## interstitial H near the interface of orthorhombic HfO2(100) on amorphous SiO2, 1.0 Å into the amorphous SiO2 from interface 2, bonded to 1 O at charge +1, bonded to 1 Hf + 1 Si at charge -1
TASK results
remark: one site in one model; shallow levels aren't counted
preferred charge state with EF at the top of the valence band of orthorhombic HfO₂: 1 e
favoured charge state with the Fermi level at the conduction band edge of orthorhombic HfO₂: -1 e

## an O vacancy near the interface of orthorhombic HfO2(100) on amorphous Al2O3, 5.9 Å into the orthorhombic HfO2 from interface 1, at a site bonded to 3 Hf
HISS results
remark: one site in one model; shallow levels aren't counted; the defect moves or rebonds away from this site
preferred charge state with EF at the top of the valence band of orthorhombic HfO₂: 2 e
favoured charge state with the Fermi level at the conduction band edge of orthorhombic HfO₂: -2 e